crystal & space group & system & functional & result \\
\hline
ZnSnP$_4$O$_{12}$ & C2/c & - & DFT (r2SCAN) & mean Bader charge (Zn) 1.49 e; mean Bader charge (Sn) 1.64 e; mean Bader charge (P) 3.87 e; mean Bader charge (O) -1.55 e \\
Ba$_2$MgPtAu & P4/nmm & - & DFT (r2SCAN) & formation energy -0.71 eV/atom \\
Lu3Ge4 & Cmcm & - & DFT (r2SCAN) & plasma frequency 3.37 eV; rms Fermi velocity 6.04 ×10⁵ m/s; resistivity times mean free path 27.1 ×10⁻¹⁶ Ω m²; lowest plasma frequency 2.90 eV; highest plasma frequency 3.75 eV; resistivity times mean free path along best axis 22.3 ×10⁻¹⁶ Ω m² \\
MgCr2S4 & P-3m1 & - & r2SCAN+rVV10 & mean spins with what they induce (Cr) 3 μB \\
Ag$_2$HfF$_8$ & P$\bar{3}$m1 & - & hybrid DFT (HSE06) & calculated least direct gap 2.78 eV \\
CuNiTeO$_6$ & P4$_2$nm & - & r2SCAN+U & gap slope with pressure 3.3 meV/GPa; calculated gap slope with log volume -0.61 eV; log moment slope with log volume 0.86; hydrostatic bulk modulus 186 GPa \\
L21 Au$_2$ZrIn & - & 197Au Mössbauer resonance & DFT (r2SCAN) & quadrupole splitting (Au) 0.00 mm/s \\
SrNi$_3$Si$_2$ & P6$_3$/mmc & - & DFT (r2SCAN) & plasma frequency 5.21 eV; rms Fermi velocity 5.87 ×10⁵ m/s; resistivity times mean free path 11.7 ×10⁻¹⁶ Ω m²; lowest plasma frequency 0.74 eV; highest plasma frequency 6.36 eV; resistivity times mean free path along best axis 7.89 ×10⁻¹⁶ Ω m² \\
La$_2$AgZn$_3$Sn$_4$ & P$\bar{4}$m2 & - & DFT (r2SCAN) & electrons per atom (filled shells, La 5d) 2.2; band centre from the Fermi level (filled shells, La 5d) -2.73 eV; electrons per atom (filled shells, La 4f) 0.2; band centre from the Fermi level (filled shells, La 4f) -1.39 eV; electrons per atom (filled shells, Ag 4d) 9.8; band centre from the Fermi level (filled shells, Ag 4d) -5.58 eV \\
MgPd$_2$Te & P4/mmm & - & DFT (r2SCAN) & mean Bader basin volume (Mg) 5.8 Å³; mean Bader basin volume (Pd) 20.3 Å³; mean Bader basin volume (Te) 24.1 Å³ \\
SiCCl$_3$F$_3$ & C2/m & - & r2SCAN with spin–orbit coupling & r2SCAN gap with the coupling 6.80 eV \\
YAgTe$_2$ & P$\bar{4}$2$_1$m & - & GW (G0W0@r2SCAN) & calculated least direct gap 1.70 eV; quasiparticle weight at valence top 0.78; quasiparticle weight at conduction bottom 0.78; calculated band gap with spin-orbit coupling 1.63 eV; calculated least direct gap with spin-orbit coupling 1.66 eV \\
CeCoSb$_2$ & P4/nmm & - & DFT (r2SCAN) & elastic constant (C11) 120 GPa; elastic constant (C12) 34.7 GPa; elastic constant (C13) 17.1 GPa; elastic constant (C33) 81.2 GPa; elastic constant (C44) 41.6 GPa; elastic constant (C66) 57.0 GPa \\
CaN$_2$ & I4/mmm & - & hybrid DFT (HSE06) & sizes of the largest moments within atomic spheres (N) 0.29 μB \\
Ta$_4$Nb$_5$Pt$_2$ & C2/m & - & DFT (r2SCAN) & volume 17.4 Å³/atom \\
Ba$_2$MgBiSb & Cmc2$_1$ & - & hybrid DFT (HSE06) & calculated least direct gap 1.28 eV; calculated band gap with spin-orbit coupling 0.82 eV; calculated least direct gap with spin-orbit coupling 0.91 eV \\
Cs3SmP2S8 & P21/c & - & r2SCAN+rVV10 & bulk modulus 22 GPa \\
Co$_3$Zn$_2$ & R$\bar{3}$m & - & DFT (r2SCAN) & absorption of a small sphere in water (400 to 700 nm) 14 μm²/μm³; absorption of a small sphere in water (700 to 1350 nm) 3.5 μm²/μm³ \\
Mn$_2$Co$_4$Ga$_2$C & I4/mmm & - & DFT (r2SCAN) & mean interband ε2 from 800 to 2500 nm 24 \\
ZrTiFe$_4$ & F$\bar{4}$3m & - & DFT (r2SCAN) & nearest neighbours (Fe–Fe) 2.46 Å; nearest neighbours (Ti–Fe) 2.89 Å; nearest neighbours (Zr–Fe) 2.89 Å \\
CuSe$_3$I & R$\bar{3}$m & - & r2SCAN+rVV10 & hole mass (in the ab plane) 10 m_e; hole mass (along c) 1.5 m_e \\
Ag7SeS2F2 & Imm2 & - & DFT (r2SCAN) & interband ε2 (3 eV) 5.8; interband ε2 (5 eV) 5.3 \\
Ir$_2$Al$_8$Si & C2/m & - & DFT (r2SCAN) & resistivity times mean free path along worst axis 22.7 ×10⁻¹⁶ Ω m² \\
C$_{10}$H$_{14}$N$_2$O$_4$S & P$\bar{1}$ & - & r2SCAN+rVV10 & shear modulus 4.3 GPa; Young's modulus 11.2 GPa; Poisson ratio 0.32; density 1.45 g/cm³; hydrostatic bulk modulus 8.5 GPa; universal anisotropy index 11 \\